compound; symmetry; system; method; remark; isotropic ¹⁷⁷Hf hyperfine coupling a [MHz]; axial ¹⁷⁷Hf hyperfine coupling b (A∥ = a + 2b) [MHz]
monoclinic HfO2; P2_1/c, no. 14; H at an interstitial site adjacent to F at an interstitial site, charge -1, spin 1/2, about C1 symmetry, nucleus: Hf with 7 O at 2.04 to 2.25 Å, 5.67 Å from the atom with the most spin; DD-PBE0 on HSE06 geometries; "hardly checked against measurements for such a metal; this charge is never the stable one; the orbital term is left out, and may be large; the isotropic part lacks core polarization"; 15.7; -0.35